Calculated properties

A Cl atom (in Cl3W; bonded to W) of reacted WCl5 (split into Cl3W (on W) and 2 × Cl (on W)) on pristine tungsten (110) substrate (θ = 0.88 nm⁻²) was studied in PBEsol ΔSCF on r2SCAN+rVV10 geometries (remark: its lab check passed, but had no case like this; other products may be lower), where its binding energy of the Cl 2p3/2 photoemission line (zero at the Fermi level, calibrated using one measured line) equals 197.92 eV.
Within scalar-relativistic r2SCAN, a neutral Ti atom interacting with a neutral Pt atom in vacuum (lowest state found, positive when the dipole vector (− to +) points toward Pt) is found to have an electric dipole moment at an internuclear distance of 1.3 Å of 0.47 D, an electric dipole moment at an internuclear distance of 1.4 Å of 0.08 D, an electric dipole moment at an internuclear distance of 1.5 Å of -0.23 D, an electric dipole moment at an internuclear distance of 1.6 Å of -0.51 D, an electric dipole moment at an internuclear distance of 1.8 Å of -1.16 D and an electric dipole moment at an internuclear distance of 2 Å of -2.12 D.
the gas-phase dissociation TiF4(OMe2) → TiF4 + Me2O was studied in B2GP-PLYP-D3(BJ)//ωB97X-D3(BJ) (remark: not checked against measurements), where its dissociation energy at 0 K equals 0.67 eV.
Sb on W's site in 2H-WS2 (space group P63/mmc) was studied in HSE06 (remark: this method missed its lab check on levels), where its ZPL (e⁻ capture at q = 0) equals 1.33 eV, its dFC (electron capture, initial charge state 0) equals 0.05 eV, its peak emission energy Eem for electron capture at charge 0 (if radiative) equals 1.28 eV and its full width at half maximum of the emission band at 300 K for electron capture at charge 0 equals 0.12 eV.
Within harmonic transition-state theory on RPBE//rev-vdW-DF2, the surface reaction TiCl4* + AlCl2* → AlCl3* + TiCl3* on the Al-terminated γ-TiAl(110) surface is found to have a log₁₀(k1/s⁻¹), forward step, per site with θ = 1 for each adsorbed reactant, T = 200 °C of 7.5, a log₁₀(k1/s⁻¹), forward step, per site with θ = 1 for each adsorbed reactant, T = 300 °C of 8.4 and a log₁₀(k1/s⁻¹), forward step, per site with θ = 1 for each adsorbed reactant, T = 400 °C of 9.0.
The reaction Hf(OtBu)4 → C16H35HfO4* + H* (by C-H scission; Hf(OtBu)4 = tetrakis(tert-butoxo)hafnium) at a full inhibitor layer of acetylacetone (enol) (bound by Hacac → C5H7O2* + ½ H2; 2.5 per nm²) on clean (0001) surface of ruthenium (simulation cell cross-section 1.57 nm²) was studied in r2SCAN+rVV10 (remark: the inhibitors move aside, over an unknown barrier), where its Bader charge of the reacting Ru atom at the transition state equals 0.12 e, its Bader charge of the reacting C atom at the transition state equals -0.16 e and its Bader charge of the reacting H atom at the transition state equals -0.04 e.
the reaction SiC* → C* + Si* on Al-terminated θ-CuAl2(001) was studied in RPBE//rev-vdW-DF2 (remark: not checked against measurements), where its ΔEr (each adsorbed species calculated separately) equals -0.54 eV.
Within HSE06-D3(BJ)//r2SCAN+rVV10, the etch step *NH + HBr(g) → Br (on 1 Si) + *NH-H (HBr splitting its H-Br bond; once the site has reacted with 1 HBr) on bare β-Si3N4(0001) (1.50 nm² cell) (remark: the surface is metastable, as it has a lower form) is found to have a calculated initial thin-slab band gap including surface states of 3.69 eV, a vacuum-aligned HOMO level of the starting slab of -6.71 eV, a vacuum-referenced lowest unoccupied eigenvalue of the slab prior to the step of -3.02 eV, a calculated gap between the highest occupied and lowest unoccupied levels of the thin slab at the TS, including surface states of 3.73 eV and a calculated gap between the highest occupied and lowest unoccupied levels of the thin slab with adsorbed products, including surface states of 3.50 eV.